First-principles data

- wurtzite AlN with Hf on 8.33% of the cation sites and C on 8.33% of the anion sites, stress-free, one quasi-random Al44Hf4C4N44 cell: r2SCAN+rVV10 C effective coordination number 4.1, mean interatomic distance from C to its bonded neighbors 1.980 Å
- the gas-phase reaction HfCl4 + SiF(OH)(OSiH3)2 → Hf(OSiF(OSiH3)2)Cl3 + HCl, second reactant: a molecular model of a silanol beside a fluoride; surface modeled: silica: PBE0-D3(BJ)//ωB97X-D3(BJ) (remark: not checked against measurements) heat of reaction ΔH at 298 K -8.0 kJ mol⁻¹
- Al2Ca in Fd-3m, no. 227, Ca lattice sites left vacant at random, 5.9 per 100 lattice sites, or 18% of the Ca sites: LDA on PBEsol geometries DOS at EF 0.59 states/(eV atom)
- DB_As (back bonds to two Ga) near the interface between Al2O3 and (001)-oriented GaAs with As termination, 0.7 Å into the GaAs from interface 1, the upper As-terminated (001) face of GaAs against Al2O3, total charge 0, reaction: among the atoms of As• + H2O, a step that breaks O-H and forms As-H and Al-O: LC-ωPBE + transition-state theory with a kT/h prefactor (remark: one path at one site in one model; a more direct path may be much lower; the reactants have a lower arrangement; not checked against measurements) log10 of the ZPE-corrected forward rate constant in s⁻¹ at 125 °C 10.6, log10 of the ZPE-corrected forward rate constant in s⁻¹ at 400 °C 11.8
- polar orthorhombic (Pca21) ZrO2 with Nb on 3.12% of the cation sites and N on 1.56% of the anion sites, stress-free, one quasi-random Zr31NbO63N cell: DFT-r2SCAN (remark: not checked against measurements) tr(ε∞)/3 5.14
- the reaction Rh(cod)* + O* → Rh* + cyclo[CH(O)CH2CH2CHCHCH2CH2CH]* on Rh(211), cod: 1,5-cyclooctadiene: harmonic transition-state theory on RPBE//rev-vdW-DF2 (remark: the saddle has no imaginary mode on a rigid slab; the saddle is only one stage's, and another may be higher; DFT didn't follow the whole path) log10 of the site-normalized forward rate constant in s⁻¹ at unit coverages, 200 °C -20.4, log10 of the site-normalized forward rate constant in s⁻¹ at unit coverages, 300 °C -15.0, log10 of the site-normalized forward rate constant in s⁻¹ at unit coverages, 400 °C -11.1, log10 of the reverse rate constant in s⁻¹ at 300 °C, per site at unit coverages -3.4
- loss of a C atom from CCHCH(C)O* to the Ir(111) surface, leaving CCHCHO* + C*: harmonic transition-state theory on r2SCAN+rVV10//rev-vdW-DF2 (remark: the same calculation in rev-vdW-DF2 missed its lab check on barriers) log10 of the rate constant of the forward reaction in s⁻¹ at 200 °C 7.4, log10 of the rate constant of the forward reaction in s⁻¹ at 300 °C 8.4, log10 of the rate constant of the forward reaction in s⁻¹ at 400 °C 9.2, log10 of the reverse rate constant in s⁻¹ at 300 °C, per site at unit coverages -0.5
- Cl on the Al sublattice at the Σ5 (310)[001] symmetric tilt GB of Cu3Au-type Al3Sc, most stable site, one solute atom per 1.06 nm²: DFT-r2SCAN shortest Cl-Al distance from the solute 2.24 Å, shortest Cl-Sc distance from the solute 2.58 Å, Bader charge of the Cl solute -1.07 e, Voronoi cell volume of the Cl solute 18.4 Å³